rev-vdW-DF2 predicts that N<sub>2</sub>H<sub>4</sub> adsorbed on Cl-precovered Mo(110) with 8.9 Cl atoms per nm² (cell cross-section 1.12 nm^2) (remark: this method missed its lab check on clean surfaces; the layer rearranges into a higher form than its reference, and a lower one may exist) has a chemisorption or physisorption energy (negative if bound) of -0.45 eV and a ΔE<sub>ads</sub> relative to the clean surface (positive = weaker adsorption) of 1.28 eV.

optB88-vdW//rev-vdW-DF2 predicts that the reaction Ti(N(CH3)2)(NH)* → Ti(N(CH3)2)N* + H* on N/Ti-terminated TiN(100) (remark: this method puts whole depositions too far uphill) has a reaction energy for separately adsorbed reactants and products of 0.79 eV.

HSE06-D3(BJ)//r²SCAN+rVV10 predicts that the reaction [C2H3O2]* + Mo(PhEt)2 → [C2H3O2]Mo(PhEt)* + PhEt (Mo(PhEt)2 = bis(ethylbenzene)molybdenum) at a full inhibitor layer of acetic acid (bound by AcOH + OH* → C2H3O2* + H2O; 3.4 per nm²) on non-crystalline SiO<sub>2</sub> with 4.1 surface OH groups per square nanometer (simulation cell cross-section 1.45 nm²) (remark: not checked against measurements; one patch of a glass that a learned potential made; the separated products may be too high; the slab has a lower form) has an E(separated products) − E(separated reactants) of 1.29 eV.

LAK ΔSCF on r²SCAN geometries predicts that an O atom (neighbours In at 2.02 Å (which has 4 O), In at 2.06 Å (6 O), In at 2.10 Å (5 O); 2.45 Å from the defect) at an O vacancy holding one H (charge +1; as H on metal; the missing O was bonded to 4 In; nearest metals In at 2.0 Å, In at 2.5 Å, In at 2.6 Å, In at 3.0 Å and In at 3.7 Å) in amorphous In<sub>2</sub>O<sub>3</sub> (remark: not checked against measurements; a learned potential made the glass; without the cell's charged background, about 0.2 eV higher per unit of positive charge) has an O 1s chemical shift in binding energy, referenced to the average of all O sites in the defect-free film of 0.33 eV.

r²SCAN on HSE06 geometries gives tantalum at an interstitial site (Ta<sub>i</sub>) in β-trisilicon tetranitride (charge +2, spin 3/2, about S6 symmetry, nucleus: Si with 4 N at 1.73 to 1.74 Å, 5.76 Å from the atom with the most spin, mean of 6 alike) a spin-up minus spin-down electron count in the atom's Voronoi cell of 0.001 electrons.

ωB97M-V//ωB97X-D3(BJ) gives gaseous InH2F (name: fluorodihydridoindium) a H 1s character of the orbital vacated on vertical ionization of 57 %, a F 2p character of the orbital vacated on vertical ionization of 23 %, an In 5p character of the orbital vacated on vertical ionization of 15 % and a √⟨r²⟩ of the orbital emptied upon vertical ionization of 1.9 Å.

DD-PBE0 on r²SCAN+rVV10 geometries predicts that the anatase polymorph of TiO<sub>2</sub> with 1 O-site vacancy and substitution of 1 Ti by Sr per 16 formula units (unstressed, most stable arrangement identified, Pm space group) (remark: not checked against measurements) has a calculated band-gap energy of 3.5 eV.

DFT (r2SCAN) gives a chlorine–oxygen defect pair (Cl<sub>O</sub>–O<sub>i</sub>) in monoclinic zirconium oxide (P2<sub>1</sub>/c, monoclinic) (ground-state configuration in each charge state) (remark: not checked against measurements) an ε(1+/1-) − E<sub>v</sub> of 1.34 eV, a pressure coefficient of ε(+1/-1) − E<sub>V</sub> of 14 meV/GPa and a pressure coefficient of E<sub>C</sub> − ε(+1/-1) of -13 meV/GPa.

r²SCAN+rVV10//rev-vdW-DF2 predicts that the reaction Al(Me-amd)Cl* → AlCl* + Me-amd* on Al-terminated θ-CuAl2(001) (Me-amd: N,N'-dimethylacetamidinate) (remark: this method puts whole depositions too far uphill) has a reaction energy for separately adsorbed reactants and products of 0.51 eV.

HSE06//r²SCAN+rVV10 predicts that the reaction HCl(g) → HCl(surface, split or whole) on initially bare Si0.5Ge0.5(100), with buckled dimers (p(2×2)), after adsorbing 1.6 HCl per nm² (1.23 nm² cell) (remark: r2SCAN+rVV10 missed its lab check on metals; one random arrangement of the alloy) has a mean reaction energy between zero coverage and this coverage of -2.27 eV and a mean ΔE<sub>rxn</sub> from 0.8 nm⁻² up to this coverage of -2.27 eV.

scalar-relativistic ωB97M-V predicts that the Nb + Cs system (two neutral atoms in free space) (collision treated classically, repulsive wall only, lowest state found, as a function of relative translational energy) (remark: not checked against measurements) has a σ<sub>m</sub> at 100 eV of 5.81 Å², a σ<sub>m</sub> at 300 eV of 3.63 Å², a σ<sub>m</sub> at 1000 eV of 1.95 Å² and a σ<sub>m</sub> at 3000 eV of 1.05 Å².

ωB97X-D3(BJ) predicts that gaseous BBr3(NCMe)⁺ (doublet, cation of: (acetonitrile)tribromoboron) has a shortest distance from the central boron atom to a ligand bromine atom of 1.909 Å, a longest center-to-ligand B–Br distance of 2.024 Å, a d(B–N) of 1.529 Å, a smallest bromine–boron–bromine angle of 87 °, a widest angle at boron between two B–Br bonds of 118 ° and a smallest Br–B–N bond angle of 110 °.